Formula  System  Functional  Remark  Principal ⁵⁷Fe hyperfine value (smallest in size) [MHz]  Principal ⁵⁷Fe hyperfine value (middle in size) [MHz]  Principal ⁵⁷Fe hyperfine value (largest in size) [MHz]  Core-polarization part of the isotropic ⁵⁷Fe hyperfine coupling [MHz]
hexagonal gallium mononitride  (Fe(Ga)–Sc(Ga)) defect complex, charge +1, spin 2, about C1 symmetry, nucleus: Fe with 4 N at 1.87 to 1.94 Å, part of the defect and with the most spin  HSE  transition-metal guests' couplings missed their lab check; the orbital term is left out, and may be large  -9.77  -14.1  -17.6  -30.8